## SnGeSi6 in Cm
r²SCAN+rVV10 results
formation energy referenced to the C2/m phases of SnSi3 and GeSi3: -0.341 meV per atom